Simulation summary

At the DFT (r2SCAN) level, Ge3 Ru2 Tm3 [Cmcm, orthorhombic] shows an atomic volume of 19.3 Å^3/atom. According to DFT-PBEsol, N3 Y1 Zr2 [I4/mmm, tetragonal] has an atomic volume of 12.5 Å^3/atom. At the DFT (r2SCAN) level, ZnBeTe2 [I-42d] (temperature: 300) shows a κL along the highest-κ direction at 300 K (r2SCAN, BTE) of 16.05 W/m·K, a κL (avg., isotopically pure, 300 K, r2SCAN-BTE) of 16.69 W/m·K, a four-phonon scattering fraction for heat-carrying modes at 300 K from the Boltzmann transport equation with r2SCAN of 9.1 %, a phonon MFP at 50% of cumulative κL at 300 K from the Boltzmann transport equation with r2SCAN of 180.3 nm, a lattice thermal conductivity along the a axis at 300 K from the Boltzmann transport equation with r2SCAN of 16.05 W/m·K and a lattice contribution to the thermal conductivity along b at 300 K (Boltzmann transport, r2SCAN meta-GGA) of 16.05 W/m·K. At the r²SCANh, of the electrons alone, at long wavelengths level, BaSc2(SeO3)4 [P-1] shows a Δn of 0.123 and a n of 1.788. According to DFT (r2SCAN), As4 S3 Y8 [C2/m, monoclinic] has a heat of formation of -1.89 eV atom⁻¹. At the DFT (r2SCAN) level, Ag4 Pd3 [R-3m, rhombohedral] (spin-orbit: if heavy) shows a 300 K resistivity of 8-nm-wide square nanowires from r2SCAN, corrected for spin-orbit interaction where applicable of 9.0 micro-ohm cm. At the HSEsol level, Be1 Cd3 Te4 [P-43m, cubic] shows an ε∞ of 7.21, a lowest zone-center optical phonon frequency of 40 cm-1 and an ω_max(Γ) with LO–TO splitting of 422 cm-1. At the DFT (r2SCAN) level, Co1 Ga1 Mn1 V1 [P-43m, cubic] shows a bulk modulus B0 of 96 GPa. At the DD-r²SCANH with spin-orbit coupling level, As1 Nb9 O25 [C2, monoclinic] shows a theoretical VBM–CBM gap of 4.37 eV. At the hybrid DFT (HSE06) level, Ga2 S2 Se2 Sr1 [Fddd, orthorhombic] shows a theoretical minimum vertical gap between the valence and conduction bands of 3.32 eV and a theoretical Eg (with SOC) of 3.27 eV. At the DD-r²SCANH with spin-orbit coupling level, Mg1 O5 Zr2 [Cmcm, orthorhombic] shows a theoretical VBM–CBM gap of 7.38 eV. According to linear response in r²SCAN, Mg2RuSi2 [C2/m] has a λe-ph of 0.37.